First-principles data

At the r²SCAN level, neutral Pd_Mg (site 1 of 3) in Mg2Pd3Sb (No. 164) (relative to the pure elements, supercell of 36 atoms) shows a defect formation enthalpy ΔHf of 0.9 eV.
According to GGA-PBEsol, neutral Ga_Al (next to 4 Sb) in Ga4Al2AsSb5 (No. 1) (relative to the pure elements, supercell of 36 atoms) has a defect formation enthalpy ΔHf of 0.0 eV.
At the vdW-DF-cx level, neutral Al_Mn in TaVMn2Ir2Al2 (No. 115) (relative to the pure elements, supercell of 32 atoms) (remark: doubtful: it includes the strain energy of another functional's geometry) shows a defect formation enthalpy ΔHf of 1.2 eV.
At the r²SCAN level, neutral Ta_Mo in TaNb6MoC4 (No. 156) (relative to the pure elements, supercell of 48 atoms) shows a defect formation enthalpy ΔHf of -0.8 eV.
At the GGA-PBEsol level, a neutral Mg vacancy (site 3 of 3) in Mg3YPd4 (P4/mmm) (32-atom cell, from the pure elements) shows a defect formation enthalpy ΔHf of 2.7 eV.
According to GGA-PBEsol, a neutral Sc vacancy (10-fold site) in Sc4CSb2 (I4/mmm) (35-atom cell, from the pure elements) has a defect formation enthalpy ΔHf of 1.7 eV.
At the DFT-LDA level, neutral V_Te (site 6 of 9) in Sc2Bi3SbTe9 (No. 1) (relative to the pure elements, supercell of 30 atoms) (remark: doubtful: it includes the strain energy of another functional's geometry) shows a defect formation enthalpy ΔHf of 2.0 eV.
According to r²SCAN, neutral V_P in Y8GaP3Se4 (No. 166) (relative to the pure elements, supercell of 32 atoms) has a defect formation enthalpy ΔHf of 4.5 eV.
According to HSE, a neutral Pd vacancy in LiLuPdGe (F-43m) (32-atom cell, from the pure elements) (remark: doubtful: it includes the strain energy of another functional's geometry) has a defect formation enthalpy ΔHf of 2.1 eV.
According to GGA-PBEsol, neutral V_Pd in SrCa8Pd6 (No. 148) (relative to the pure elements, supercell of 30 atoms) has a defect formation enthalpy ΔHf of 1.5 eV.
According to PET-OMat-S (machine-learned potential), neutral In_Ag in La2AgIn3 (No. 156) (relative to the pure elements, supercell of 36 atoms) has a defect formation enthalpy ΔHf of -0.2 eV.
At the r²SCAN level, a neutral Zn interstitial in La2Ru2Zn (C2/m) (30-atom cell, from the pure elements) shows a defect formation enthalpy ΔHf of 1.3 eV.